With DFT-r2SCAN, we obtain for Ag3Bi2Cs3 (R-3m, no. 166) a calculated energy band gap of 1.44 eV. Calculations on ErO5SbZr (P-1, no. 2) with DFT-r2SCAN yield an atomic volume of 14.4 Å3/atom. With r2SCAN+U+rVV10, we obtain for MnFe3In4O12 (C2/c) a net spin moment of 0.00 Bohr magnetons per atom. Calculations on CoIr4Mn3 (P-3m1, no. 164) with DFT-r2SCAN yield a max. atomic moment of 3.53 Bohr magnetons, a volume magnetization μ_0M of 0.00 T, an unsigned degree of spin polarisation at E_F of 0.00 % and an energy advantage of parallel spin alignment over the best alternative arrangement of -237 meV per magnetic atom. With DFT-r2SCAN, we obtain for Zr2TiO6 (P-1) a formation energy from the elements of -3.55 eV per atom. Calculations on BiSc2AlTe5 (Pm) with r2SCAN+rVV10 yield an atomic volume of 31.5 Å3/atom. Calculations on AuOSc (P4/nmm, no. 129) with DFT-r2SCAN yield an atomic volume of 15.2 Å3/atom. With DFT-r2SCAN, we obtain for BPt2Ta (Pnma, no. 62) a net spin moment of 0.00 Bohr magnetons per atom. With DFT-r2SCAN, we obtain for FeMnSn (Pnma, no. 62) an atomic volume of 16.2 Å3/atom. Calculations on CuInAlTe4 (P2221) with r2SCAN+rVV10 yield a calculated density of 5.40 g/cm^3, an E_compound − E_competing phases of 24 meV per atom and an atomisation energy per atom of 3.29 eV per atom. Calculations on Ag2O3Te (P2_1/c, no. 14) with G0W0 with the Bethe-Salpeter equation (from r2SCAN) (remark: estimated for the indirect exciton, with the direct one at 3.17 eV) yield a calculated G0W0+BSE optical gap of 2.98 eV. Calculations on VCu2Zn (P4/mmm) with DFT-r2SCAN yield a max. atomic moment of 0.94 Bohr magnetons, a volume magnetization μ_0M of 0.00 T, an unsigned degree of spin polarisation at E_F of 0.00 % and an energy advantage of parallel spin alignment over the best alternative arrangement of -13 meV per magnetic atom. Calculations on AsLiN2 (I-42d, no. 122) with the RPA on the rivals' mixture (on r2SCAN's orbitals) yield a RPA energy relative to competing phases of 59 meV per atom. Calculations on Ca3GeS5 (Cmc21) with DFT-r2SCAN yield a calculated density of 2.85 g/cm^3 and an atomisation energy per atom of 4.45 eV per atom. With DFT-r2SCAN, we obtain for Co3Mn2Si(100) surface (Cmmm, no. 65) a surface energy of 2.29 J m-2. Calculations on Fe3GaO6 (C2/c, no. 15) with DFT-HSE06 yield a calculated minimum direct band gap of 2.78 eV, a calculated density of 5.14 g/cm^3 and an E_compound − E_competing phases of 46 meV per atom. With r2SCAN+rVV10, we obtain for ordered InSb0.5As0.5 (P3m1, no. 156) a calculated density of 5.65 g/cm^3, an E_compound − E_competing phases of 36 meV per atom, an atomisation energy per atom of 3.03 eV per atom and a density of states at the Fermi energy of 0.02 per eV per atom. With DFT-r2SCAN, we obtain for Ag3BiFe4O12 (Im-3, no. 204) a max. atomic moment of 3.77 Bohr magnetons, a volume magnetization μ_0M of 0.00 T and an energy advantage of parallel spin alignment over the best alternative arrangement of -68 meV per magnetic atom. Calculations on Ca3PdSn (Pm-3m, no. 221) with a learned potential, on a structure that the potential relaxed and DFT didn't yield a V_MLIP (MLIP-relaxed geometry, not DFT-relaxed) of 31.66 Å3/atom, a formation energy from a machine-learning potential on its own relaxed structure without DFT relaxation of -0.397 eV per atom and a MLIP energy above competing phases (MLIP-relaxed structure, no DFT relaxation) of 294 meV per atom. With r2SCAN+rVV10, we obtain for Fe2S3 (Cmc21) a net spin moment of 0.00 Bohr magnetons per atom. With r2SCAN+rVV10, we obtain for SbTaTe6V (P3, no. 143) (remark: the magnetic order is undecided) a net spin moment of 0.07 Bohr magnetons per atom. With DD-r2SCANH with spin-orbit coupling, we obtain for Ca2S4Sn (Cm, no. 8) a DD-r²SCANH direct–fundamental gap difference E_g,dir − E_g of 0.28 eV. With r2SCAN+rVV10, we obtain for Zn2SnSb2Te (P3m1) an atomic volume of 30.1 Å3/atom. Calculations on NbOScSe3 (C2/m, no. 12) with r2SCAN+rVV10 yield an atomic volume of 18.1 Å3/atom.